DFT results

1. a-Si3N4 with NH2 and NH surface densities of 4.3 and 4.3 nm⁻², band of the antisymmetric N-H stretch of NH2 bonded to Si (the higher in wavenumber of 2 such; one mode per cell) at the reacting site before the step N-H* + SiMe3(NMe2) → N-SiMe3* + HNMe2, 1.2 nm² cell: r2SCAN+rVV10 (remark: such values missed their lab check in r2SCAN+rVV10; one small patch, and a learned potential made the glass) wave number (harmonic) 3603 cm^-1, ν_anh (Morse estimate) 3444 cm^-1, harmonic frequency of the deuterated isotopologue (D replacing H) 2656 cm^-1
2. α-cristobalite SiO2(101) with 4.9 single silanols per nm², band of the Mo-Cl stretch of Cl bonded to Mo (mixed with the skeletal bend at Mo bonded to three Cl and two O; one mode per cell) at the reacting site before the step O-MoOCl3* + H2S → O-MoOCl2(SH)* + HCl (earlier: MoOCl4 binds at O-H and loses Cl as HCl), 1.6 nm² cell: DFT (PBEsol) (remark: such values missed their lab check in r2SCAN+rVV10; less sure, as it couples to atoms that were held) wave number (harmonic) 319 cm^-1
3. OH-covered monoclinic HfO2(-111) (2.3 terminal OH nm⁻², 2.3 bridging OH nm⁻²), band of the wag of CH2 bonded to two C (mixed with the bend of CH bonded to two C and Ru; C-C stretch of CH bonded to two C and Ru; one mode per cell) at the reacting site after the step O-H* + Ru(EtCp)(dmpd) → O-Ru(EtCp)* + Hdmpd (dmpd = 2,4-dimethylpentadienyl), 1.3 nm² cell: DFT (PBEsol) (remark: such values missed their lab check in r2SCAN+rVV10; the product may have lower forms) wave number (harmonic) 1294 cm^-1
4. clean Mo(110), band of the O-H stretch of OH bonded to three Mo (one mode per cell) at the reacting site before the step OH* → O* + H* (earlier: OH is adsorbed alone), 1.1 nm² cell: r2SCAN+rVV10 (remark: such values missed their lab check in r2SCAN+rVV10) wave number (harmonic) 3749 cm^-1, ν_anh (Morse estimate) 3549 cm^-1, harmonic frequency of the deuterated isotopologue (D replacing H) 2731 cm^-1
5. hydroxylated α-Al2O3(0001) surface with 15.3 bridging OH groups per nm², gain peak (mostly the O-H stretch of weakly hydrogen-bonded OH bonded to two Al) in the infrared difference spectrum (after less before, reacting groups only, field normal to the surface, 20 cm-1 line width) of the step O-H* + SiPh(OMe)3 → O-SiPh(OMe)2* + MeOH, 1.4 nm² cell: r2SCAN+rVV10 (remark: such values missed their lab check in r2SCAN+rVV10; the product may have lower forms) wave number (harmonic) 3792 cm^-1
6. bare Ru(0001), band of the rock of CH3 bonded to C (mixed with the skeletal bend at N bonded to two C and Ru; the 5th highest in wavenumber of 5 such; one mode per cell) at the reacting site after the step SiH3(NiPr2) → SiH3* + NiPr2*, 1.0 nm² cell: r2SCAN+rVV10 (remark: such values missed their lab check in r2SCAN+rVV10; the product may have lower forms) wave number (harmonic) 446 cm^-1, harmonic frequency of the deuterated isotopologue (D replacing H) 375 cm^-1
7. bare Ir(111), band of the in-plane vibration of H bonded to three Ir (the lower in wavenumber of 2 such; one mode per cell) at the reacting site after the step SiHMe3 → SiMe3* + H*, 1.0 nm² cell: rev-vdW-DF2 (remark: such values missed their lab check in r2SCAN+rVV10; the product may have lower forms) wave number (harmonic) 584 cm^-1
8. clean Si(001)-(2×1) surface, band of the Si-H stretch of SiH bonded to Ge and two Si (one mode per cell) at the reacting site after the step Ge2H6(g) → Ge2H5* + H* (at the two atoms of one dimer (bare Si and bare Ge)), 2.4 nm² cell: rev-vdW-DF2 (remark: the product may have lower forms) wave number (harmonic) 2076 cm^-1
9. amorphous InGaZnO4 with 6.9 OH per nm², band of the Ga-O stretch of O bonded to Ga and Mo (mixed with the Mo-O stretch of O bonded to Ga and Mo; one mode per cell) at the reacting site after the step O-H* + MoO2Cl2 → O-MoO2Cl* + HCl, 1.2 nm² cell: rev-vdW-DF2 (remark: such values missed their lab check in r2SCAN+rVV10; one small patch, and a learned potential made the glass; the product may have lower forms; less sure, as it couples to atoms that were held) wave number (harmonic) 475 cm^-1